crystal & space group & functional & remark & energy of mixing from GaAlSSe2 and GaAlSTe2 in the Cc structure [meV/atom] \\
\hline
GaAlSTeSe & P1 & HSE06 & doubtful: it includes the strain energy of another functional's geometry & 9.300 \\